Simulation summary

We ran DFT-PBEsol on Sn₂LiCl₅ (P1) (+3% isotropic strain within the (001) plane) and found that its maximum first-shell bond length around chlorine is 3.151 Å.
When C₆H₁₆Al₂Cl₄N₂ (P1̄) (uniaxial strain ∥ [010]: +0.5%) is calculated with HSE06+D3, the maximum first-shell bond length around chlorine is 2.114 Å.
When VClBr₃ (Pmn2₁) is calculated with r2SCAN+D3(BJ), the maximum first-shell bond length around chlorine is 2.138 Å.
When C6H20Cl2N2O10 (C2/c) (at 3 GPa) is calculated with rVV10, the maximum first-shell bond length around chlorine is 1.483 Å and the ΔV/V is -9.696 %.
When Sn₂H₂Cl₄ (P2₁/c) (-1% isotropic strain within the (001) plane) is calculated with r2SCAN+rVV10, the maximum first-shell bond length around chlorine is 2.356 Å.
When C4H5ClN2O4 (P21/c) (at 6 GPa) is calculated with HSE06+D3, the maximum first-shell bond length around chlorine is 1.430 Å and the ΔV/V is -17.44 %.
When chlorine (Cl) (Pbca) (pressure: 8 GPa) is calculated with HSE06+D3, the maximum first-shell bond length around chlorine is 1.960 Å and the ΔV/V is -37.46 %.
We ran r2SCAN+D3(BJ) on C₂Cl₁₆Si₆ (P1̄) and found that its maximum first-shell bond length around chlorine is 2.033 Å.